{"compound": "ordered InSb₀.₇₅P₀.₂₅", "space_group": "P4̄3m", "method": "GGA-PBEsol", "bulk modulus B [GPa]": 47}